Computed values

bond-breaking step CH<sub>3</sub>CH<sub>2</sub>I* → CH<sub>3</sub>CHI* + H* on iodine-precovered molybdenum (110), 5.3 I nm⁻², 1.12 nm² cell
functional: harmonic transition-state theory on RPBE//rev-vdW-DF2
remark: the barrier may be too high, as the path starts above the reactants' lowest state; the layer rearranges into a higher form than its reference, and a lower one may exist
log₁₀ of the reaction probability per gas-surface collision at 300 °C, without blocking by the layer: -21.1

bixbyite In<sub>2</sub>O<sub>3</sub> exposing an adsorbate-free (111) plane, surface In atom (bonded to 5 O, and to Cl of the adsorbate; 1.3 Å below the adsorbate-free surface's top heavy atom) beside reacted TaCl5 (split into Cl4Ta (on In and O) and Cl (on In)), coverage 0.56 per nm²
functional: PBEsol ΔSCF on r2SCAN+rVV10 geometries
remark: its lab check passed, but had no case like this; its calibration, in a metal, may not carry over; other products may be lower
BE(In 3d5/2) relative to E<sub>vac</sub> of the surface prior to adsorption (single-line experimental calibration): 449.77 eV